Calculated properties

Calculations on ordered RbAu₃Sn₀.₅Si₀.₅ in R3m with SevenNet-0 (machine-learned potential) yield a frequency of the highest optical mode at Γ in the computed cell of 255.0 1/cm.
With SevenNet-l3i5 (machine-learned potential), we obtain for Y₈FeSb₃Se₄ in R-3m a frequency of the highest optical mode at Γ in the computed cell of 169.0 1/cm.
With SevenNet-0 (machine-learned potential), we obtain for CsHgBrICl in P2₁/m (remark: doubtful: it relaxed to a cell whose proportions differ from the given one's by over 8%) a frequency of the highest optical mode at Γ in the computed cell of 210.5 1/cm.
With rigid-ion Morse (force field), we obtain for CaSn3GeO9 in C2 (remark: doubtful: it relaxed to a cell whose proportions differ from the given one's by over 8%) a frequency of the highest optical mode at Γ in the computed cell of 868.4 1/cm and an energy of mixing ΔE_mix (reference states: CaGe₄O₉ and CaSn₄O₉, both in space group C2) of 68.59 meV atom⁻¹.
With PBEsol, we obtain for ordered Si₀.₅Ge₀.₅C₂N₄ in P-43m a frequency of the highest optical mode at Γ in the computed cell of 2453 1/cm.
With PET-MAD-S 1.6 (machine-learned potential), we obtain for ordered CsLiSe₀.₂₅S₀.₇₅ in Cm a frequency of the highest optical mode at Γ in the computed cell of 663.8 1/cm.
Calculations on Si₄CSn₃ in Cm with r²SCAN yield a frequency of the highest optical mode at Γ in the computed cell of 789.5 1/cm.
With SevenNet-l3i5 (machine-learned potential), we obtain for ordered Hf₂CoNiSi₂.₅Ge₁.₅ in Cm a frequency of the highest optical mode at Γ in the computed cell of 443.0 1/cm and an energy of mixing ΔE_mix (reference states: Hf₂CoNiSi₄ and Hf₂CoNiGe₄, both in space group Pm) of -3.574 meV atom⁻¹.
With PBEsol, we obtain for Co₆BPb₂ in Fm-3m a frequency of the highest optical mode at Γ in the computed cell of 636.0 1/cm.
Calculations on ordered TaPtSi₀.₅Ge₀.₅ in Pmn2₁ with SevenNet-0 (machine-learned potential) yield a frequency of the highest optical mode at Γ in the computed cell of 358.1 1/cm.
Calculations on zinc-blende cadmium telluride with bond-order (force field) yield a frequency of the highest optical mode at Γ in the computed cell of 184.5 1/cm.
With r²SCAN, we obtain for L-LiTa₃O₈ a frequency of the highest optical mode at Γ in the computed cell of 924.8 1/cm.
With LDA, we obtain for Ni₂In₃Sn in Pn-3m a frequency of the highest optical mode at Γ in the computed cell of 208.7 1/cm.
With MACE-MPA-0 (machine-learned potential), we obtain for NaScP2O7 in C2 a frequency of the highest optical mode at Γ in the computed cell of 1035 1/cm.
With PET-MAD-S 1.6+D3(BJ) (machine-learned potential), we obtain for Sc₂In₂Al₂GaN₇ in Cm a frequency of the highest optical mode at Γ in the computed cell of 709.2 1/cm.
Calculations on SrPb₃Cu₂O₆ in C2 with MACE-MPA-0 (machine-learned potential) yield a frequency of the highest optical mode at Γ in the computed cell of 458.9 1/cm.